compound	case	theory	remark	result
a-TiO₂ (4.1 OH/nm²)	dichlorobis(cyclopentadienyl)hafnium adsorbed, 1.46 nm² cell, gas at 10 Pa	transition-state theory on rev-vdW-DF2//r2SCAN+rVV10	not checked against measurements; one patch of a glass that a learned potential made	log10(equilibrium coverage) of the molecularly adsorbed species at 250 °C, as a fraction of sites and with reactions neglected -4.7
amorphous SiO2 with 4.1 OH per nm²	MoO2Cl2 adsorbed on a full inhibitor layer of (diethylamino)trimethylsilane (bound by SiMe3(NEt2) + H* → SiC3H9* + C4H11N; 2.8 per nm²), 1.45 nm² cell, gas at 10 Pa	transition-state theory on HSE06-D3(BJ)//r2SCAN+rVV10	not checked against measurements; one patch of a glass that a learned potential made; the slab has a lower form; with estimated vibrations	log10(equilibrium coverage) of the molecularly adsorbed species at 400 °C, as a fraction of sites and with reactions neglected -8.8
pristine W(110)	1-octanethiol adsorbed, 1.48 nm² cell, gas at 10 Pa	transition-state theory on rev-vdW-DF2//r2SCAN+rVV10	this method missed its lab check on desorption	log10(equilibrium coverage) of the molecularly adsorbed species at 250 °C, as a fraction of sites and with reactions neglected 0.0
hydroxylated m-ZrO₂(1̄11), bridging OH coverage 4.5 nm⁻²	MoO2Cl2 adsorbed on a full inhibitor layer of bis(dimethylamino)dimethylsilane (bound by SiMe2(NMe2)2 + H* → SiC4H12N* + C2H7N; 2.3 per nm²), less one molecule per cell,, 1.33 nm² cell, gas at 10 Pa	transition-state theory on optB88-vdW//r2SCAN+rVV10	not checked against measurements; with estimated vibrations	log10(equilibrium coverage) of the molecularly adsorbed species at 400 °C, as a fraction of sites and with reactions neglected 0.0
Si(110), with one H on each top Si atom	butanethiol adsorbed, 1.25 nm² cell, gas at 10 Pa	transition-state theory on rev-vdW-DF2//r2SCAN+rVV10	not checked against measurements	log10(equilibrium coverage) of the molecularly adsorbed species at 250 °C, as a fraction of sites and with reactions neglected -9.4
bare Ru(0001)	HfI4 adsorbed on a full inhibitor layer of (dimethylamino)trimethylsilane (bound by SiMe3(NMe2) → SiC5H14N* + ½ H2; 1.9 per nm²), 1.57 nm² cell, gas at 10 Pa	transition-state theory on rev-vdW-DF2//r2SCAN+rVV10	not checked against measurements; with estimated vibrations	log10(equilibrium coverage) of the molecularly adsorbed species at 250 °C, as a fraction of sites and with reactions neglected -11.3
amorphous Si2N2O with 1.7 NH2, 3.4 OH and 3.4 NH per nm²	SiH3Cl adsorbed, 1.18 nm² cell, gas at 10 Pa	transition-state theory on r2SCAN+rVV10	not checked against measurements; one patch of a glass that a learned potential made; the slab has a lower form	log10(equilibrium coverage) of the molecularly adsorbed species at 250 °C, as a fraction of sites and with reactions neglected -8.1
amorphous Al2O3 with 7.2 OH per nm²	Mo(CO)6 adsorbed on a full inhibitor layer of iodoethane (bound by EtI + H* → C2H5* + HI; 4.5 per nm²), less one molecule per cell,, 1.11 nm² cell, gas at 10 Pa	transition-state theory on ωB97M-V//r2SCAN+rVV10	not checked against measurements; one patch of a glass that a learned potential made; the slab has a lower form; with estimated vibrations	log10(equilibrium coverage) of the molecularly adsorbed species at 250 °C, as a fraction of sites and with reactions neglected -7.1
amorphous Si₃N₄ surface with 4.3 NH₂ nm⁻² and 4.3 NH nm⁻²	bis(ethylcyclopentadienyl)ruthenium adsorbed on a full inhibitor layer of dichlorodimethylsilane (bound by SiMe2Cl2 + H* → SiC2H6Cl* + HCl; 2.6 per nm²), less one molecule per cell,, 1.16 nm² cell, gas at 10 Pa	transition-state theory on optB88-vdW//r2SCAN+rVV10	not checked against measurements; one patch of a glass that a learned potential made; the slab has a lower form; with estimated vibrations	log10(equilibrium coverage) of the molecularly adsorbed species at 250 °C, as a fraction of sites and with reactions neglected -4.2
bare TiN(100) slab	HfCl4 adsorbed on a full inhibitor layer of acetic acid (bound by AcOH → C2H3O2* + ½ H2; 5.6 per nm²), 1.78 nm² cell, gas at 10 Pa	transition-state theory on optB88-vdW//r2SCAN+rVV10	not checked against measurements; with estimated vibrations	log10(equilibrium coverage) of the molecularly adsorbed species at 250 °C, as a fraction of sites and with reactions neglected -8.8
a-HfO₂ (6.7 OH/nm²)	tetrakis(dimethylamido)hafnium adsorbed on a full inhibitor layer of methanesulfonic acid (bound by MeSO3H + OH* → CH3SO3* + H2O; 4.2 per nm²), 1.19 nm² cell, gas at 10 Pa	transition-state theory on ωB97M-V//r2SCAN+rVV10	not checked against measurements; one patch of a glass that a learned potential made; with estimated vibrations	log10(equilibrium coverage) of the molecularly adsorbed species at 250 °C, as a fraction of sites and with reactions neglected -12.4
bare Mo(110)	(cyclopentadienyl)indium adsorbed, 1.12 nm² cell, gas at 10 Pa	transition-state theory on optB88-vdW//r2SCAN+rVV10	not checked against measurements; the adsorbed molecule has a nearly broken bond	log10(equilibrium coverage) of the molecularly adsorbed species at 250 °C, as a fraction of sites and with reactions neglected 0.0